With WC, we obtain for Mg4SSe2Te [Pmm2] a theoretical direct gap E_g,dir of 1.997 eV.